Calculated properties

Within r²SCAN, LaRhSi in No. 62 is found to have a states at the Fermi level of 0.22 per eV per atom.

The 119Sn Mössbauer spectrum of Sc6AlSn2 in P-62m was studied in r²SCAN, where its isomer shift against CaSnO3 or SnO2 (Sn) equals 1.76 mm/s, its quadrupole splitting (Sn) equals -0.60 mm/s, its field gradient Vzz (Sn) equals 7.23 ×10²¹ V/m² and its field gradient's asymmetry (Sn) equals 0.00.